First-principles data

formula; space group; case; functional; remark; result
Sn3In3Au4Sb2; No. 160; -0.5% biaxial strain in the (0001) plane; PET-OMAD-S (machine-learned potential); -; volume 24.5 Å³/atom
L12 Pd3V; -; +1.5% uniaxial strain along [001]; r²SCAN; -; calculated band-gap energy 0.00 eV
Sn3Rh6SrAs; No. 187; +6.75% shear strain between [11-20] and [1-100]; PET-OMAD-S (machine-learned potential); -; "strain-induced change in total energy 14.17 meV per atom; shearing stress (τ) 3.780 GPa"
PbNiFe2; No. 123; -; r²SCAN; -; enthalpy of formation 0.30 eV/atom
CaAl2S4 (calcium thioaluminate); No. 97; -0.8% uniaxial strain along [100]; HSEsol; doubtful; hole effective mass mh* harmonically averaged over directions 1.011 m₀
MnNaCs2ClF5; No. 107; -; r²SCAN; -; magnetic moment 0.40 μ_B/atom
Sn6Pb2Se7S; No. 8; +2% biaxial strain in the (010) plane; r2SCAN+rVV10; -; CBM effective mass 0.21 m₀
ZnCa2Si; No. 225; -; GGA-PBEsol; -; "N(E) within ~0.2 eV of EF 0.291 states/eV per atom; average Fermi velocity 4.349 10⁵ m/s; G_VRH 33.77 GPa; VRH-averaged elastic modulus E 81.14 GPa; elastic stiffness c11 75.89 GPa; elastic stiffness c12 29.99 GPa"